We ran PET-OMAD-S (machine-learned potential) on BeMg2CdTe4 (Cm, no. 8) and found that its E_form is -0.56 eV/atom. We ran GFN1-xTB (tight binding) on GeSi8C (R3m, no. 160) (P = 16 GPa) and found that its electronic density of states near the Fermi level (within about 0.2 eV) is 0.100 states/eV per atom. When ZnAl2S4 (zinc thioaluminate) (P-42m, no. 111) is calculated with MACE-MPA-0 (machine-learned potential), the E_form is -1.01 eV/atom. We ran PBEsol on KCdGaTe3 (P1) (remark: doubtful: the gap is so narrow that the bands may be inverted) and found that its mh* (harmonic average over directions) is 0.966 m_e. When TiV2 (I4/mmm) is calculated with PBEsol, the electronic density of states near the Fermi level (within about 0.2 eV) is 1.525 states/eV per atom, the Fermi-surface average of vF is 2.773 10⁵ m/s, the isotropic shear modulus μ (Hill approximation) is 38.89 GPa, the VRH Young's modulus is 107.8 GPa, the C11 is 255.3 GPa and the C12 is 104.8 GPa. When Cs2LiTlCl6 (Fm-3m) (+1.5% biaxial strain in the (001) plane) is calculated with PBEsol, the strain energy is 1.354 meV atom⁻¹ and the average in-plane normal stress (+ tensile, − compressive) is 0.500 GPa. When GaAl3As3Sb (R3m) is calculated with r²SCAN+D3(BJ), the effective mass of electrons is 0.16 m_e. When RbKCa2Sb2 (P4mm, no. 99) is calculated with r2SCAN, the lowest zone-center optical phonon frequency (negative if imaginary) is 48.15 cm⁻¹, the average lattice thermal conductivity at 300 K is 1.101 W/mK, the κ_lat ⊥ c at 300 K is 1.329 W/mK, the lattice thermal conductivity parallel to c (300 K) is 0.644 W/mK and the lattice thermal conductivity (κxx + κyy + κzz)/3 at 300 K with one isotope per element is 1.116 W/mK. We ran HSE06 on SrSnS2 (P2_1/m, no. 11) and found that its calculated band gap is 0.89 eV. When MgZn2F6 (P-31m, no. 162) is calculated with vdW-DF-cx, the lowest zone-center optical phonon frequency (negative if imaginary) is 77.84 cm⁻¹. When W2GaC (P6_3/mmc, no. 194) (P = 6 GPa) is calculated with revTPSS, the electronic density of states near the Fermi level (within about 0.2 eV) is 0.545 states/eV per atom. When Ta2Zr2Ru (I4/mmm, no. 139) is calculated with r²SCAN-L (remark: doubtful: it includes the strain energy of another functional's geometry), the E_form is -0.10 eV/atom. When Rb6Au2IBr3 (C2, no. 5) is calculated with r2SCAN, the lowest zone-center optical phonon frequency (negative if imaginary) is 32.09 cm⁻¹, the orientationally averaged electronic relative permittivity εr,∞ is 2.807 and the orientationally averaged refractive index in the long-wavelength limit is 1.675. When LuScIn2N4 (P2/m) is calculated with r2SCAN, the lowest zone-center optical phonon frequency (negative if imaginary) is 98.93 cm⁻¹, the average lattice thermal conductivity at 300 K is 10.95 W/mK and the lattice thermal conductivity (κxx + κyy + κzz)/3 at 300 K with one isotope per element is 10.96 W/mK. We ran r2SCAN on Rh2ZnGe (P4/mmm, no. 123) and found that its electronic density of states near the Fermi level (within about 0.2 eV) is 0.366 states/eV per atom, its Fermi-surface average of vF is 4.729 10⁵ m/s, its Drude plasma energy ħω_p averaged over directions is 4.860 eV, its ab-plane unscreened plasma frequency is 5.147 eV, its intraband plasma energy for polarisation parallel to the c axis is 4.229 eV and its direction-averaged ρλ is 14.27 10⁻¹⁶ Ω m². We ran r²SCAN+D3(BJ)-ATM on AlNbO4 (F-43m) (at 8 GPa) and found that its lowest zone-center optical phonon frequency (negative if imaginary) is -158.7 cm⁻¹, its orientationally averaged electronic relative permittivity εr,∞ is 2.227, its orientationally averaged refractive index in the long-wavelength limit is 1.492 and its double refraction (ne − no) is 0.000.